1. (1 0 0) InN3Sc2 surface (space group P4/nmm, no. 129), 8.0 Å slab: MS-B86bl workfunction 3.35 eV
2. MgSc2Co (space group P4/mmm), (110) surface, 6.6 Å film: hybrid DFT (HSE06) (remark: doubtful) workfunction 3.61 eV
3. (1 0 0) Nb2Ta2Ti surface (space group C2/m, no. 12), 6.7 Å slab: hybrid DFT (HSE06) workfunction 3.84 eV
4. (11-20) BaGeIn surface (space group P3m1, no. 156), 4.6 Å slab: DFT (r2SCAN) workfunction 3.22 eV
5. (1 0 0) Cl2CuFK surface (space group I4/mcm, no. 140), 10.5 Å slab: DFT (LDA) workfunction 6.83 eV
6. CaLaSe2 (space group I41/amd), (001) surface, 14.8 Å film: hybrid DFT (HSE06) workfunction 2.17 eV
7. (1 0 1) Ga2InTe4 surface (space group I-42m, no. 121), 16.3 Å slab: vdW-DF3-opt1 workfunction 5.22 eV
8. palladium silicide (Pd2Si) (space group Fm-3m, no. 225), (3 1 1)-oriented surface, 11.9 Å slab: hybrid DFT (HSE06) workfunction 4.46 eV; vs expt.: Pd2Si (P-62m): work function 5.1 eV (approximate mid-value of reported values)
9. Y4CTe2 (space group C2/m), (110) surface, 10.9 Å film: DFT (r2SCAN) workfunction 2.46 eV
10. zirconium monosulfide (ZrS), film, in (100) orientation,, ca. 9 Å thick, outermost sulfur exchanged for selenium: TM workfunction 3.54 eV
11. (1 1 0) FeTa2V surface (space group Fm-3m, no. 225), 4.3 Å slab: hybrid DFT (HSE06) workfunction 4.55 eV
12. (10-10) Au2CNV4 surface (space group P-3m1, no. 164), 7.6 Å slab: DFT-PBEsol workfunction 3.75 eV
13. Zr4NbN4 (space group I4/m), (100) surface, 10.6 Å film: vdW-DF3-opt1 workfunction 2.84 eV
14. (11-20) CN3Ti2V2 surface (space group R-3m, no. 166), 7.4 Å slab: hybrid DFT (HSE06) workfunction 3.39 eV
15. HfTi2Zn3 (space group P4/mmm), (110) surface, 8.9 Å film: r2SCAN+SOC workfunction 4.20 eV
16. (1 0 0) CaHfIr surface (space group P4/nmm, no. 129), 11.2 Å slab: DFT (r2SCAN) workfunction 3.27 eV
17. Pt2Pd2Ni5 (space group C2/m), (100) surface, 5.2 Å film: DFT-PBEsol workfunction 4.84 eV
18. (1 0 0) CuPtW surface (space group P4/nmm, no. 129), 4.1 Å slab: r2SCAN+rVV10 workfunction 4.66 eV
19. (0 1 0) N3ScTi2 surface (space group Immm, no. 71), 8.6 Å slab: DFT (r2SCAN) workfunction 2.44 eV
20. (11-20) AgAuIn2Ni surface (space group P3m1, no. 156), 4.4 Å slab: DFT-PBEsol workfunction 4.45 eV
21. Pd8As2P (space group C2/m), (100) surface, 13.5 Å film: optB88-vdW workfunction 4.73 eV
22. (0 1 0) MgPb2Se4Sn surface (space group C2/m, no. 12), 6.3 Å slab: DFT-PBEsol workfunction 4.13 eV
23. (1 1 0) IrLiSbSc surface (space group F-43m, no. 216), 4.5 Å slab: DFT-PBEsol workfunction 2.78 eV
24. Na (space group Im-3m), (111) surface, 4.8 Å film: r2SCAN+D3(BJ) (remark: doubtful: the k-mesh, or the interpolation on it, may be too coarse) workfunction 2.71 eV; vs expt.: Na (bcc, Im-3m): work function 2.75 eV